Computed values

3R-zirconium dichloride | DFT-r2SCAN | density ρ: 3.98 g/cm^3 | ΔE vs. competing phases: -80 meV atom⁻¹ | E_coh per atom: 4.72 eV/atom
Li7Cu2Ga in Imma | DFT-r2SCAN | density ρ: 2.74 g/cm^3 | E_coh per atom: 2.22 eV/atom | N(EF): 0.40 per eV per atom
NaB2F7 in P21212 | DFT-PBE | density ρ: 1.87 g/cm^3 | ΔE vs. competing phases: 2 meV atom⁻¹ | E_coh per atom: 5.07 eV/atom
TlIrSe2 in R-3m | r2SCAN+rVV10 | density ρ: 10.15 g/cm^3 | ΔE vs. competing phases: 62 meV atom⁻¹ | E_coh per atom: 4.18 eV/atom | N(EF): 0.18 per eV per atom
ordered Mg0.5Zn0.5S in Pna21 | r2SCAN+rVV10 | density ρ: 3.05 g/cm^3 | ΔE vs. competing phases: 38 meV atom⁻¹ | E_coh per atom: 3.71 eV/atom
SiI2Cl in C2/m | rev-vdW-DF2 | density ρ: 3.51 g/cm^3 | ΔE vs. competing phases: 21 meV atom⁻¹
MgGeP2 in Pna21 | DFT-r2SCAN | density ρ: 2.98 g/cm^3 | E_coh per atom: 3.49 eV/atom; vs expt.: MgGeP2 (sphalerite, F-43m): density = 2.92 g/cm³ (298 K, X-ray)
NaMnF4 in C2/m | DFT-r2SCAN | density ρ: 3.31 g/cm^3 | ΔE vs. competing phases: 20 meV atom⁻¹ | E_coh per atom: 4.24 eV/atom